First-principles data

## lutetium(III) sulfide (R3̄c)
DFT (r2SCAN) results
electron density-of-states effective mass: 6.18 mₑ
hole density-of-states effective mass: 1.17 mₑ
closest approach in energy of the next band to the lowest conduction band in the vicinity of the CBM: 0.00 eV
effective electron mass mn* in the direction of lowest mass: 0.78 mₑ
largest principal value of the conduction-band effective mass tensor: 2.14 mₑ
absolute CBM offset between spin channels: 0.00 eV

## Zr₇O₁₁N₂ (P1)
a calculation of effective masses (r2SCAN on HSE06's structure, without spin-orbit coupling) results
electron density-of-states effective mass: 8.91 mₑ
hole density-of-states effective mass: 7.34 mₑ
avg. mh*: 8.42 mₑ
closest approach in energy of the next band to the lowest conduction band in the vicinity of the CBM: 0.01 eV
effective electron mass mn* in the direction of lowest mass: 6.37 mₑ
largest principal value of the conduction-band effective mass tensor: 13.02 mₑ